DFT results

Ir2RaSi2 (#139) was studied in r²SCAN, where its E_f equals -0.82 eV atom⁻¹. The (010) surface of NbSbSn (#69) (another cut) was studied in r2SCAN+rVV10, where its γ_surf equals 1.29 J/m². SiC (polytype 4H, dopant Al, dopant concentration 10^20/cm³, growth temp. 1400 °C, anion share 1) was studied in VASP (PBEsol), where its log10 p (cm^-3) equals 19.40, its thermal ionisation energy of the acceptor equals 0.160 eV, its log10 of the compensating charge concentration in cm⁻³ equals 15.36 and its chemical potential excess over saturation equals 0.100 eV. AgCd4Te5 (Imm2) was studied in PBE, where its mass density equals 5.62 g/cc, its formation energy ΔE_cp relative to the most competing phases equals 39 meV atom⁻¹, its cohesive energy equals 2.10 eV atom⁻¹ and its DOS(E_F) equals 0.40 per eV per atom. Within r²SCAN, Ga3Hf2 (#43) is found to have a G of 73 GPa and an E-modulus of 185 GPa. AlIr2Si (#139) was studied in r²SCAN (remark: the magnetic order is undecided), where its maximum magnetic moment on an individual atom equals 0.24 μ_B, its J_s equals 0.00 T, its spin polarization ratio at the Fermi energy (absolute value) equals 0.0 % and its energetic preference for ferromagnetism over the lowest-lying alternative ordering equals -0.5 meV per magnetic atom. Within r²SCAN, MgCuSn (F-43m) is found to have a mass density of 5.82 g/cc, a formation energy ΔE_cp relative to the most competing phases of -33 meV atom⁻¹, a cohesive energy of 3.14 eV atom⁻¹ and a DOS(E_F) of 0.33 per eV per atom. orthorhombic Au2Pb was studied in r²SCAN, where its mass density equals 15.38 g/cc, its formation energy ΔE_cp relative to the most competing phases equals 8 meV atom⁻¹, its cohesive energy equals 3.28 eV atom⁻¹ and its DOS(E_F) equals 0.15 per eV per atom. Within r²SCAN, Al2CaO6Th (#26) is found to have a self-trapping energy of the hole polaron of 0.66 eV and a self-trapped hole (STH) level above E_v of 1.85 eV. Within HSE06, BePoTeZn (#31) is found to have a calculated band-gap energy of 1.91 eV. La3Ni4I (P-6m2) was studied in r2SCAN+rVV10, where its mass density equals 7.00 g/cc, its formation energy ΔE_cp relative to the most competing phases equals 16 meV atom⁻¹, its cohesive energy equals 4.79 eV atom⁻¹ and its DOS(E_F) equals 1.13 per eV per atom. BaTh2N3 (P-3m1) was studied in PBE, where its E_f equals -1.32 eV atom⁻¹. zincblende gallium(III) phosphide was studied in HSE06, where its E_f equals -0.52 eV atom⁻¹. In the lab, GaP (F-43m) shows a formation enthalpy of -24.9 kcal/mol (sphalerite, 298 K, from cell with black phosphorus, emf). Within learned potential, on a structure that it relaxed and DFT didn't, the (001) surface of Co2Ga7Pr (#139) is found to have a C adsorption energy from a machine-learned potential (geometry optimized with that potential, not DFT) of 3.02 eV, an E_ads of CH3 (MLIP energy and geometry, no DFT relaxation) of 0.55 eV and a MLIP adsorption energy of C relative to that of CH3 (MLIP-relaxed structure, no DFT relaxation) of 2.47 eV. Se4SiZn2 (#82) was studied in HSE06, where its calculated min. direct gap equals 2.82 eV. Within HSE06, CsPbI3 (P4/mmm) is found to have a calculated band-gap energy of 1.68 eV. Within PBE, MgZn2-type Re2Y is found to have a volume of 18.8 Å3/atom. Within HSE06, Ag2IBr (I41/amd) is found to have a calculated min. direct gap of 3.49 eV. Within r²SCAN, O4SnZr (#65) is found to have an E_f of -2.76 eV atom⁻¹. Ge2S2SeTe (#1) was studied in HSE06, where its calculated band-gap energy equals 2.14 eV. Within VASP (PBEsol with hybrid band edges), SnSe, doped with 10^20.37 cm⁻³ Na, grown at 670 °C with anion share 1 and 10^0 bar of hydrogen is found to have a log10 p (cm^-3) of 20.37, a thermal ionisation energy of the acceptor of 0.00163 eV, a log10 of the compensating charge concentration in cm⁻³ of 17.53 and a chemical potential excess over saturation of -0.00955 eV. Ni3P4Ru3Sc (#6) was studied in PBEsol, where its mass density equals 7.79 g/cc and its DOS(E_F) equals 0.48 per eV per atom. Within RPBE, the (001) surface of Mo7N12W (#8) is found to have an adsorption energy of atomic hydrogen at the GGA-RPBE level of -1.73 eV. HRaSbYb (#129) was studied in r2SCAN+rVV10, where its mass density equals 7.82 g/cc, its formation energy ΔE_cp relative to the most competing phases equals 34 meV atom⁻¹ and its cohesive energy equals 3.24 eV atom⁻¹.